Simulation summary

1. amorphous InGaZnO4, O atom (bonded to 2 In and 1 Ga; 3.91 Å from the defect) at an O vacancy holding two H (charge 0; as two H on metals; the missing O was bonded to 2 In, 1 Ga and 1 Zn; nearest metals Ga at 2.1 Å, In at 2.2 Å, Zn at 2.3 Å, In at 2.5 Å and Zn at 3.2 Å): HSE06 on r2SCAN geometries (remark: such values missed their lab check; a learned potential made the glass; the sign means little, as η is near 1) nuclear quadrupole coupling constant C_Q of ¹⁷O 4.09 MHz